Computed values

r2SCAN meta-GGA run on trigonal V2N (divanadium nitride) in P-31m, Cd diffusing by the vacancy mechanism, on V's site, paired with a vacancy of V finished: Bader charge of Cd (at the transition state) = 0.23 e, magnetic moment of Cd (at the transition state) = 0 μB, relaxation volume (at the transition state) = 7.4 Å³, shortest Cd-N distance (at the transition state) = 2.21 Å, shortest Cd-V distance (at the transition state) = 2.65 Å
PBEsol ΔSCF on r2SCAN+rVV10 geometries run on hydroxyl-terminated α-Al2O3(0001) at a bridging OH coverage of 15.3 nm⁻², C atom (in a molecule with no bond to the surface; bonded to 3 H and C; one of 2 alike) of intact adsorbed 3-hexyne, coverage 0.73 per nm² (remark: not checked against measurements) finished: core-level C 1s binding-energy shift (relative to C bonded to 3 H and C in gaseous hexyne) = -1.00 eV
r2SCAN meta-GGA run on amorphous In-Ga oxide (In:Ga = 1:5), Ga atom (bonded to 4 O; 3.15 Å from the defect) at an O vacancy (charge +2; the missing O was bonded to 1 In and 2 Ga; nearest metals Ga at 2.1 Å, Ga at 2.3 Å, In at 2.4 Å, Ga at 3.1 Å and Ga at 3.2 Å) (remark: such values missed their lab check; a learned potential made the glass; includes a lasting rearrangement of the glass) finished: quadrupole coupling C_Q of ⁷¹Ga = 14.1 MHz, field-gradient asymmetry η = 0.83
transition-state theory on PBEsol run on Pt/Mo(100) (single adatom) (remark: the same calculation in r2SCAN+rVV10 missed its lab check on barriers; a lower route may have been missed) finished: rate per path of hopping in the second easiest direction (25 °C) = 8.7e-07 s⁻¹, rate per path of hopping in the second easiest direction (100 °C) = 0.0043 s⁻¹, rate per path of hopping in the second easiest direction (250 °C) = 71 s⁻¹, rate per path of hopping in the second easiest direction (400 °C) = 15000 s⁻¹
r2SCAN+rVV10//rev-vdW-DF2 run on dissociation of adsorbed CH2NH into CHNH* and H* on Al-terminated NiAl(100) (remark: the same calculation in rev-vdW-DF2 missed its lab check) finished: activation barrier from the adsorbed reactant = 0.82 eV, energy of the transition state relative to the gas-phase reactant = -2.25 eV
PBEsol ΔSCF on r2SCAN geometries run on metal–insulator–metal stack of o-Hf0.5Zr0.5O2 with W(001) as both electrodes, W atom (bonded to 1 H at 1.81 Å and 8 W at 2.64 to 3.33 Å; bonded to the added H; in the electrode's outer plane that the polarization points away from) at interstitial H (1.5 Å into the orthorhombic Hf0.5Zr0.5O2 from the electrode's outer plane that the polarization points away from) in a stack (remark: atoms' shifts narrowly missed their lab check; one small model of the interface) finished: core-level W 4f binding-energy shift (relative to the same atom without the defect) = 0.01 eV, initial-state part of the W 4f shift (relative to the same atom without the defect) = 0.01 eV, final-state (screening) part of the W 4f shift (relative to the same atom without the defect) = 0.00 eV
RPBE run on Si diffusion along the coincidence interface of Ir(111) with Si-terminated 3C-SiC(111), matched at 4:3 surface cells, rotated by 30°, SiC strained by 1.9% and 1.9% (remark: the same calculation in r2SCAN missed its lab check; an idealized interface) finished: activation energy including any defect formation (along [-101]) = 2.99 eV, activation energy including any defect formation (along [1-21]) = 2.99 eV, activation energy in the easiest direction minus the bulk's = 0.00 eV, activation energy in the easiest direction minus the bulk's, plus the segregation energy = -0.62 eV
r2SCAN+rVV10 run on trimethylsilane (3MS) adsorbed on clean copper(100), coverage 0.99 per nm², intact finished: net Bader charge on the adsorbate = 0.02 e, work function change on adsorption = -0.83 eV